## Mn$_2$ZnC(11-20) [R-3m], 7.0 Å film
hybrid DFT (HSE06) results
remark: doubtful
WF: 4.07 eV

## LaPtAuAl2, (100) film, about 9 Å thick (on the ordered crystal's own axes)
hybrid DFT (HSE06) results
WF: 3.90 eV

## TiPd4Ni3Ge4 [P-42m], (001) surface, 19.2 Å film
DFT (r2SCAN) results
remark: doubtful
WF: 4.62 eV

## Mg$_3$Y$_3$CuGe$_2$(10-10) [P-62m], 12.4 Å film
WC results
WF: 2.57 eV

## La2InGa [P4/mmm], (110) surface, 10.7 Å film
DFT (r2SCAN) results
WF: 2.89 eV

## tetragonal DyCo2Si2(100) surface [I4/mmm], film 3.8 angstroms in thickness
DFT-PBEsol results
WF: 4.21 eV

## BaInGe(11-20) [P3m1], 4.6 Å film
DFT (r2SCAN) results
WF: 3.22 eV

## Ni3Al2 [Fdd2], (100) surface, 8.4 Å film
hybrid DFT (HSE06) results
WF: 4.75 eV

## Y2Zn2Al [P4/mbm], (100) surface, 10.4 Å film
DFT (r2SCAN) results
WF: 2.97 eV

## Rh$_5$Zn(101) [P4/mmm], 10.5 Å film
HSE12s results
WF: 4.60 eV

## ordered TaW$_{0.5}$Mo$_{0.5}$(110) [P4/mmm], 9.1 Å film
DFT (LDA) results
WF: 4.94 eV

## Pd$_2$Ge$_3$(001) [Pnma], 12.6 Å film
r²SCAN+SOC results
WF: 4.60 eV

## Sc$_4$RhInGa$_2$(11-20) [R-3m], 11.8 Å film
r²SCAN+rVV10+SOC results
WF: 3.96 eV

## Ti$_2$Ru$_5$Al$_3$(110) [P2/m], 8.3 Å film
DFT (r2SCAN) results
WF: 3.74 eV

## Si2Te3, sheet
r²SCAN+SOC results
remark: doubtful
WF: 4.78 eV

## Ti$_3$InS$_6$(11-20) [R-3], 8.7 Å film
DFT (r2SCAN) results
WF: 5.03 eV

## HfZr4C4N [I4/mmm], (110) surface, 7.0 Å film
hybrid DFT (HSE06) results
remark: doubtful
WF: 3.39 eV

## Ti$_2$WRh, film with its surfaces parallel to the (110) planes, about 9 Å thick, with Cr for the outermost Ti
DFT (r2SCAN) results
remark: doubtful
WF: 4.51 eV

## NiAu, film with its surfaces parallel to the (001) planes, about 14 Å thick, with Ag for the outermost Au
DFT-PBEsol results
WF: 4.36 eV

## W$_2$Mo$_3$S$_2$Se$_8$, Bi$_{\mathrm{Mo}}$ defect (site 3 of 3) in a sheet, 1 in 6
DFT (LDA) results
WF: 5.15 eV

## Pd$_2$Zn$_5$(100) [P4/mbm], 4.4 Å film
hybrid DFT (HSE06) results
remark: doubtful
WF: 4.00 eV

## TaIr$_3$(0001) [R-3m], 11.1 Å film
DFT-PBEsol results
WF: 5.46 eV

## Ti$_4$MoIr$_3$(100) [I4/mmm], 6.6 Å film
r²SCAN+SOC results
WF: 4.57 eV

## CeScSb(001) [I4/mmm], 8.1 Å film
DFT-PBEsol results
WF: 2.36 eV